a calculation of effective masses (r2SCAN on HSE06's structure, without spin-orbit coupling) gives CuHgAlS3 (Pmm2) a hole effective mass in the lightest direction of 0.23 m₀, an energy separation to the next band at the valence band maximum of 0.63 eV, a closest approach in energy of the next band to the lowest conduction band in the vicinity of the CBM of 1.38 eV, a minimum VB1–VB2 splitting over states near the VBM of 0.52 eV and an average effective mass of the heavier carrier (r2SCAN) of 0.61 m₀.

r2SCAN predicts that CsSb(BO3)2 (R-3c) (remark: without LO-TO splitting) has a highest phonon wavenumber at q = 0 (without LO–TO splitting) of 1241 cm-1.

r2SCAN+rVV10 gives Rb2PtI6 (I4/m) a density ρ of 5.40 g/cc and a cohesive energy (E_coh) of 2.75 eV/atom.

isotropic Eliashberg theory in r2SCAN predicts that HfZrCu (P4/nmm) has an isotropic Migdal–Eliashberg critical temperature of 0.0 K.